Computed values

| crystal | space group | system | theory | remark | result |
|---|---|---|---|---|---|
| β-Si3N4 | P63/m | Ge on N's site, charge +2, spin 1/2, on the N site with 3 Si at a mean 1.73 Å, about C1 symmetry, nucleus: N with 3 Si at 1.70 to 1.75 Å, 2.83 Å from the atom with the most spin | DD-PBE0 on HSE06 geometries | this charge is never the stable one | isotropic hyperfine parameter A_iso of ¹⁴N 15.4 MHz; dipolar hyperfine coupling T of ¹⁴N (A∥ = A_iso + 2T) 5.64 MHz; ¹⁴N quadrupole coupling constant e²qQ/h -1.81 MHz; ∫(ρ↑ − ρ↓) dV over the atom's Voronoi cell 0.101 electrons |
| an O vacancy holding two H in amorphous InGaZnO4 (cooled at 270 K/ps) | - | - | HSE06 (relaxed in HSE06) | a learned potential made the glass; not checked against measurements | σ(Ea,min) over sites for a single metal-to-metal H hop, q = 0 0.66 eV; between-site standard deviation of the minimum single-jump migration energy Em for going from two H on metal atoms to one on metal and one in an OH group at charge 0 0.36 eV |
| hydroxylated monoclinic ZrO2(-111), with 4.5 bridging OH per nm², after adsorbing 6.0 HF per nm² | - | 1.33 nm² cell | r²SCAN+rVV10 | a rebuilt layer, which a real surface needn't reach | avg. Bader partial charge, added F on 1 Zr -0.78 e; average F–Zr distance for added F with 1 bonded Zr neighbours 2.075 Å |
| ZrMo2 Laves phase | - | r2SCAN-relaxed structure | HSE06 + Boltzmann transport with a constant mean free path | the same calculation in r2SCAN missed its lab check | ordinary Hall coefficient R0 in the weak-field limit at 295 K (negative for electron-like carriers) -0.106 ×10⁻¹⁰ m³/C |
| bare (110) face of NiAl | - | Cl atom (bonded to Mo, and to Al of the surface; Cl-Mo 2.68 Å, Cl-surface Al 2.25 Å) of intact adsorbed MoOCl4, surface coverage 1.08 nm⁻² | PBEsol ΔSCF on r²SCAN+rVV10 geometries | its lab check passed, but had no case like this; may be in another magnetic state; at best metastable, as a reacted form is lower | Cl 2p3/2 core-level binding energy (CLBE, Fermi-level reference, aligned to one measured peak) 198.40 eV |
| cubic Mo (molybdenum) | Im-3m | interstitial boron, in the most stable geometry along its diffusion pathway | RPBE | the same calculation in PBEsol missed its lab check | lowest principal value of the force dipole tensor (positive when it dilates the crystal) 10.5 eV; median of the three elastic dipole tensor eigenvalues (positive when the crystal tends to expand) 10.5 eV; maximum eigenvalue of the elastic dipole tensor Pij (positive = expansive) 26.0 eV |
| clean Ru(0001) | - | N atom (bonded to N and C, and to 2 Ru of the surface) of intact adsorbed benzotriazole, surface coverage 0.99 nm⁻² | r²SCAN ΔSCF on r²SCAN+rVV10 geometries | not checked against measurements | core-level N 1s binding-energy shift (relative to N bonded to N and C in gaseous benzotriazole, after adding the adsorbate-free surface's work function) -1.27 eV; initial-state part of the N 1s shift (relative to N bonded to N and C in gaseous benzotriazole, after adding the adsorbate-free surface's work function) 2.52 eV; final-state (screening) part of the N 1s shift (relative to N bonded to N and C in gaseous benzotriazole, after adding the adsorbate-free surface's work function) -3.79 eV |
| GeH(GeH3)(SiH3)-GeH3/F⁻ etch reaction (SiGe cluster model, Ge-Ge bond breaking, aqueous) | - | 3 more waters included explicitly, 1 mol dm⁻³ etchant, proceeds directly with no adduct | B3LYP-D4/C-PCM | this method missed its lab check; ωB97M-V's barriers for Ge and SiGe are far above those from measured etch rates | Gibbs free energy at 25 °C of the upper point relative to the lower point (points taken from the ωB97M-V barrier) 170.5 kJ mol⁻¹ |
| Si(100)-(2×1) with one OH and one H per dimer, all OH on the same side of the dimer row | - | reaction O-H* + O-SiH2Cl* → (O)2SiH2* + HCl (later ligand exchange; following O-H* + SiH2Cl2 → O-SiH2Cl* + HCl; the grafted Si is bonded to one O of the surface), 1.18 nm² surface cell | transition-state theory on rev-vdW-DF2//r²SCAN+rVV10 | r2SCAN+rVV10 missed its lab check on barriers | log10 of k in 1/s for the activated step at a temperature of 100 °C -2.6; log10 of k in 1/s for the activated step at a temperature of 200 °C 0.3; log10 of k in 1/s for the activated step at a temperature of 300 °C 2.2; log10 of k in 1/s for the activated step at a temperature of 400 °C 3.5 |
| amorphous multicomponent oxide with In, Ga and Zn cations in a mole ratio of 2:1:2 | - | In atom (bonded to 5 O; 2.51 Å from the defect) at interstitial H (charge +1; as a hydroxyl; nearest metals In at 2.5 Å, In at 2.7 Å, In at 2.8 Å, Zn at 2.8 Å and In at 2.9 Å) | HSE06 on r²SCAN geometries | such values missed their lab check, which had only other elements; a learned potential made the glass; includes a lasting rearrangement of the glass | ¹¹⁵In quadrupolar coupling constant C_Q 216 MHz |
| bare CoSi2(111) slab whose topmost trilayer is Si–Co–Si | - | Ti atom (bonded to 4 N, and to Co of the surface) of intact adsorbed Ti(NMe2)4, surface coverage 0.91 nm⁻² | RPBE ΔSCF on r²SCAN+rVV10 geometries | not checked against measurements; less sure for a transition metal in a compound | core-level Ti 2p3/2 binding-energy shift (relative to Ti bonded to 4 N in gaseous Ti(NMe2)4, after adding the adsorbate-free surface's work function) -0.13 eV |
| dissociative ionization of gaseous MoHF3 into MoHF2 + F⁺ + 2 e⁻ by electron impact | - | - | B2GP-PLYP-D3(BJ)//ωB97X-D3(BJ) | not checked against measurements | 0 K thermochemical threshold energy 22.57 eV |
| anatase TiO2(101) fluorinated to 10.3 F per nm² | - | reaction Ti* + 4 F* + Hacac(g) → Ti vacancy + TiF3(acac)(g) + HF(g) at a top Ti atom (originally bonded to 4 O and 2 F), 1.16 nm² surface cell | ωB97M-V//r²SCAN+rVV10 | r2SCAN+rVV10 missed its lab check on which materials etch | net reaction energy per atom removed 3.52 eV |
| alpha-quartz silicon dioxide | - | germanium substitutional on silicon neighboring interstitial hydrogen, charge 0, spin 1/2, about C1 symmetry, nucleus: H with 1 O at 0.97 Å, part of the defect, 2.79 Å from the atom with the most spin | DD-PBE0 on HSE06 geometries | this charge is never the stable one | A_iso(¹H) 0.05 MHz; ¹H anisotropic hyperfine constant b (A∥ = a + 2b) 1.66 MHz; ∫(ρ↑ − ρ↓) dV over the atom's Voronoi cell 0.002 electrons |
| 4H-SiC | P63mc | Be on C's site, in its lowest form at each charge | DD-r²SCAN | the same atoms are lower as another defect; the spin is unsure; not checked against measurements | defect relaxation volume for q = 0 9.3 Å3; slope of the defect formation energy versus biaxial strain in the (001) plane (tensile positive) for charge state 0 -153 meV/%; ∂E_form/∂ε for [100] uniaxial loading with free lateral relaxation, tensile strain positive, charge 0 -61 meV/% |
| initially bare Cu(110), after adsorbing 2.8 Br per nm² | - | 0.72 nm² cell | r²SCAN+rVV10 | this method missed its lab check on level shifts | work function 5.23 eV; work-function difference, modified minus unmodified surface 0.68 eV |
| antimony replacing a dangling-bond silicon atom back-bonded to three oxygen atoms close to the interface of SiO2 with the polar surfaces of 4H-SiC | - | a-SiO2, 4.6 Å from interface 1 with the Si-terminated (0001) face of 4H-SiC | HISS | one site in one model; shallow levels aren't counted | stable charge state across the 4H-SiC band gap 0.00 e |
| amorphous multicomponent oxide with In, Ga and Zn cations in a mole ratio of 1:3:2 | - | O atom (bonded to 1 In and 2 Ga; 2.91 Å from the defect) at an O vacancy holding two H (charge +2; as one H on metal and a hydroxyl; the missing O was bonded to 2 Ga and 1 Zn; nearest metals Ga at 1.9 Å, Ga at 2.0 Å, Zn at 2.9 Å, Ga at 3.3 Å and Ga at 3.3 Å) | DFT-r2SCAN | not checked against measurements; a learned potential made the glass; without the cell's charged background, about 0.2 eV higher per unit of positive charge; with the core hole its sign may differ | initial-state O 1s core-level shift (CLS) from the mean O binding energy in the defect-free film 0.34 eV; initial-state O 1s core-level shift (CLS) from the same atom's binding energy in the pristine structure 0.16 eV |
| reaction GeH2(NH2)(g) → GeH(NH2)(g) + H(g) | - | - | B2GP-PLYP-D3(BJ)//ωB97X-D3(BJ) | not checked against measurements | BDE(0 K) 1.65 eV |
| orthorhombic TiRuSi (titanium ruthenium silicide) | Ima2 | r2SCAN-optimized geometry with lattice parameters c < a < b | r²SCAN+SOC | - | ρλ along the a axis at constant λ 18.9 ×10⁻¹⁶ Ω m²; resistivity–mean free path product for transport along b, constant-λ approximation 68.0 ×10⁻¹⁶ Ω m²; (ρ₀λ)_c, constant mean free path 54.4 ×10⁻¹⁶ Ω m²; ρλ (constant λ, from direction-averaged σ) 34.9 ×10⁻¹⁶ Ω m² |
| amorphous In-Ga oxide (In:Ga = 3:1) | - | In atom (bonded to 5 O; 3.94 Å from the defect) at interstitial H (charge +1; as a hydroxyl; nearest metals In at 2.6 Å, In at 2.7 Å, In at 2.8 Å, Ga at 2.9 Å and In at 3.5 Å) | HSE06 on r²SCAN geometries | such values missed their lab check, which had only other elements; a learned potential made the glass | ¹¹⁵In quadrupolar coupling constant C_Q -163 MHz |
| HF adsorbed on hydroxylated wurtzite ZnO(10-10), with 3.0 terminal OH, 3.0 bridging OH and 3.0 H2O per nm² | - | coverage 0.75 per nm², reacted: split into F (unbound) and H (on O), 1 F-H bond opened | HSE06-D3//r²SCAN+rVV10 | not checked against measurements; other products may be lower | energy change on reactive adsorption of the gas-phase molecule (negative if exothermic) -0.88 eV |
| one extra Co atom in amorphous SiC:H containing 42% H | - | net charge 0, mean of the cells | r²SCAN+rVV10 on r²SCAN geometries | not checked against measurements; the glass is a bond-switching model; a lower path may be missing | barrier for 10 Å migration out of its deepest site 2.24 eV |
| TaCl5 adsorbed on the clean TiN(100) surface | - | adsorbed without dissociation, 0.86/nm² | r²SCAN+rVV10 | this method missed its lab check | electronic adsorption energy ΔE_ads, exothermic negative -4.63 eV |